Simulation summary

Calculations on the Ti-B pair (Ti on Mo's site and interstitial B) in Mo (space group Im-3m) (108-site supercell, 3.50 Å apart, sharing 2 host neighbours, B beside 6 Mo) with r²SCAN (remark: not checked against measurements; the interaction reaches far, so further shells and periodic images may matter) yield a binding energy (positive if they attract) of 0.072 eV. Calculations on the pair of substitutional Mn on the Al site and off-centre substitutional O on the Ni site in nickel monoaluminide (NiAl) (space group No. 221) (CsCl-type structure, 108-site supercell, pair separation 4.52 Å, lattice-site separation 4.75 Å, no shared host neighbors, O coordinated by 4 Al and 1 Ni) with r²SCAN (remark: not checked against measurements; may include binding to the vacancy beside O) yield a binding energy (positive if they attract) of 0.001 eV. With r²SCAN, we obtain for the Ti_Ru–P_Ru defect pair in ruthenium (Ru) (space group No. 194) (96-site supercell, pair separation 2.78 Å, lattice-site separation 2.71 Å, 4 common host neighbors) (remark: this method missed its lab check on indium's pairs in Cu and Ag; the interaction reaches far, so further shells and periodic images may matter) a binding energy (positive if they attract) of 0.114 eV. With r2SCAN+rVV10 on rev-vdW-DF2 geometries, we obtain for Ca single atom + V_S(top) in free-standing 1H-NbS2 monolayer (remark: this method missed its lab check; noisy, as this method makes the sheet falsely magnetic) a binding energy (at its deepest site, against the free atom, positive if bound) of 4.99 eV, an energy relative to the free atom (at the transition state for passing through) of -0.75 eV, an energy relative to an adatom on the pristine sheet (at its deepest site) of 0.34 eV and an energy relative to an adatom on the pristine sheet (at the transition state for passing through) of 4.57 eV. With PBEsol on rescaled r2SCAN geometries, we obtain for the C-F pair (interstitial C and F off-centre on a vacant Ir site) in Ir (space group Fm-3m) (108-site supercell, 1.36 Å apart, sharing 4 host neighbours, C beside 4 Ir, F beside 12 Ir) (remark: not checked against measurements; may include binding to the vacancy beside F; the interaction reaches far, so further shells and periodic images may matter) a binding energy (positive if they attract) of 1.472 eV. Calculations on one O atom on free-standing graphene with a divacancy whose 4 rim atoms each carry one H with HSE06-D3(BJ) on r2SCAN+rVV10 geometries (remark: barely checked against measurements; a lower state that displaces an atom of the sheet isn't counted) yield a binding energy (at its deepest site, against the free atom, positive if bound) of 2.60 eV, an energy relative to ½ O2 (at its deepest site) of 0.08 eV and an energy relative to an adatom on the pristine sheet (at its deepest site) of -1.00 eV. Calculations on the substitutional-interstitial Ni-C pair (Ni on the Cu site) in copper (Cu) (space group No. 225) (108-site supercell, pair separation 1.78 Å, 4 common host neighbors, C coordinated by 5 Cu) with r²SCAN (remark: not checked against measurements) yield a binding energy (positive if they attract) of 0.527 eV. Calculations on the substitutional-interstitial Co-O pair (Co on the Al site) in aluminum (Al) (space group No. 225) (108 atoms in the defect-free supercell) with RPBE on rescaled r2SCAN geometries (remark: not checked against measurements; too high if the lone guest has a lower state with a moment; may not be converged with the k-mesh) yield a binding energy (of the most stable configuration found, positive if they attract) of 0.010 eV.